Calculated properties

Task: estimate the DFT-LDA result for Cu₂NbYSi₄ (P4mm).
Answer: density of electronic states g(E) within roughly 0.2 eV on either side of the Fermi level 0.302 states/eV per atom

Task: estimate the DFT (PBEsol) result for NiV₃Si₄ (R3).
Answer: density of electronic states g(E) within roughly 0.2 eV on either side of the Fermi level 0.699 states/eV per atom

Q: What does DFT (PBE) give for rock-salt AlP (Fm3̄m)?
A: The density of electronic states g(E) within roughly 0.2 eV on either side of the Fermi level is 0.326 states/eV per atom and the avg. Fermi velocity v_F is 6.542 10⁵ m/s.

Q: What does revPBE give for Cu₂GePAs (P4mm)?
A: The density of electronic states g(E) within roughly 0.2 eV on either side of the Fermi level is 0.336 states/eV per atom.

Task: estimate the DFT (PBEsol) result for HfTa2NbC4 (P2/m) (+1.5% shear strain between [010] and [001]) (remark: doubtful: a label or description may not fit the structure that was computed).
Answer: density of electronic states g(E) within roughly 0.2 eV on either side of the Fermi level 0.314 states/eV per atom, strain-induced change in total energy 1.780 meV per atom and shearing stress (τ) 3.344 GPa

Q: What does DFT (r2SCAN) give for AgIn₅Te₃ (P6̄2m)?
A: The density of electronic states g(E) within roughly 0.2 eV on either side of the Fermi level is 0.337 states/eV per atom.

Q: What does DFT (PBEsol) give for Ni₂HfSi₂ (I4/mmm)?
A: The density of electronic states g(E) within roughly 0.2 eV on either side of the Fermi level is 0.526 states/eV per atom.

Q: What does rev-vdW-DF2 give for SbB₂N₃ (Fmm2)?
A: The density of electronic states g(E) within roughly 0.2 eV on either side of the Fermi level is 0.063 states/eV per atom.

Task: estimate the DFT (PBEsol) result for WHf (Pm3̄m) (under biaxial strain of +2.4% in the (110) plane, other dimensions fixed).
Answer: density of electronic states g(E) within roughly 0.2 eV on either side of the Fermi level 1.624 states/eV per atom, avg. Fermi velocity v_F 4.859 10⁵ m/s, strain-induced change in total energy 25.90 meV per atom and average of the two in-plane principal stresses (tension taken as positive) 9.171 GPa

Task: estimate the TPSS result for MAX-phase InZr₂N.
Answer: density of electronic states g(E) within roughly 0.2 eV on either side of the Fermi level 0.404 states/eV per atom

Q: What does DFT (PBEsol) give for BiAuCs₂Br₆ (P4/mmm) (P = 3 GPa) (remark: doubtful)?
A: The density of electronic states g(E) within roughly 0.2 eV on either side of the Fermi level is 0.151 states/eV per atom.

Task: estimate the DFT (PBEsol) result for B2 ZnNi.
Answer: density of electronic states g(E) within roughly 0.2 eV on either side of the Fermi level 0.576 states/eV per atom, avg. Fermi velocity v_F 4.538 10⁵ m/s, elastic stiffness constant C12 178.3 GPa and elastic stiffness constant C44 124.1 GPa